With HSE, we obtain for Mg3 Se2 Te1 in Cc, #9 a calculated E_g of 3.25 eV.
Calculations on Co4 Hf2 Sc1 Si4 in Immm, #71 with r²SCAN yield a calculated E_g of 0.00 eV.
Calculations on Br8 Cr1 Cs1 Ge2 in P-3, #147 with HSE yield a calculated E_g of 2.29 eV.
Calculations on Ce3 Li5 S8 in R-3m, #166 with r²SCAN yield a calculated E_g of 0.00 eV.
With HSE, we obtain for Cs1 H3 Li2 S3 in P2_1/m, #11 a calculated E_g of 4.82 eV.
Calculations on RhPd2Bi in P4/mmm with HSE yield a calculated E_g of 0.00 eV.
Calculations on Ir1 Mn2 Mo1 in Imm2, #44 with r²SCAN yield a calculated E_g of 0.00 eV.
With r²SCAN, we obtain for Ca8 Ga1 Pt2 in C2/m, #12 a calculated E_g of 0.00 eV.